DFT results

Q: What does r2SCAN+rVV10 give for P21/c ZrO2 with 3.12% of the cations replaced by Si and 3.12% by Ce (zero stress, one Zr30SiCeO64 special quasirandom structure (SQS))?
A: The monoclinic angle is 99.7 ° and the volume/cation is 35.41 Å3.

Task: estimate the r2SCAN+rVV10 result for monoclinic (P21/c) HfO2 with Al on 3.12% of the cation sites and H on 1.56% of the anion sites (stress-free, one quasi-random Hf31AlO63H cell).
Answer: monoclinic angle 99.4 ° and volume/cation 34.18 Å3

Q: What does r2SCAN+rVV10 give for monoclinic (P21/c) Hf0.75Zr0.25O2 with Ti on 3.12% of the cation sites (stress-free, one quasi-random Hf23Zr8TiO64 cell)?
A: The monoclinic angle is 99.3 ° and the volume/cation is 34.29 Å3.